Calculated properties

| compound | symmetry | functional | calculated band gap [eV] |
|---|---|---|---|
| Sn4Pb | I4/m | HSE06 | 0.00 |
| Pb3C2Ge | Cm | PBEsol | 0.00 |